Calculated properties

hexagonal Mn3Ga was studied in LDA, where its density of states N(E) averaged over approximately EF ± 0.2 eV equals 1.405 states/eV per atom, its DOS spin polarization near EF equals 5.84 % and its maximum atom-resolved spin moment equals 2.700 μB. As measured, Mn3Ga (P63/mmc) has an ordered moment of 2.4 μB (D0_19, for Mn).